Calculated properties

Formula	System	Functional	Remark	Aluminum 2p3/2 binding energy minus that of aluminum bonded to 3 carbon atoms in gaseous AlEt3 [eV]
AlN(10-10) with one NH<sub>2</sub> on each surface Al atom and one H on each surface N atom	Al atom (in C2H8AlN2; bonded to N and C, and to 2 N of the surface) of the adsorbed product of the step N-AlEt2* + N2H4 → N-AlEt(NHNH2)* + C2H6 (earlier: AlEt3 monomer binds at N-H and loses Et as C2H6), surface coverage 1.08 nm⁻²	PBEsol ΔSCF on r²SCAN+rVV10 geometries	not checked against measurements; the product may have lower forms	-1.84